{"formula": "clean Ir(111)", "case": "ordered monolayer of the thiol C6H5F9S (R-SH → RS* + ½ H2, R = 1H,1H,2H,2H-perfluorohexyl), 2.62 molecules/nm², 1 per cell", "xc": "BEEF-vdW on rev-vdW-DF2 geometries", "remark": "not checked against measurements; a thicker slab probably binds a little more strongly", "reaction energy per molecule (from the uncoated surface and the gas, negative if favourable) [eV]": -1.88}
{"formula": "amorphous indium-gallium oxide (1:5 In:Ga)", "case": "Ga atom (bonded to 5 O at 1.88 to 2.00 Å) (the higher in coupling of 2 such), sample 5, generated by quenching, no defect introduced", "xc": "LAK on r²SCAN geometries", "remark": "such values missed their lab check; a learned potential made the glass", "quadrupole coupling C_Q of ⁷¹Ga [MHz]": 24.7}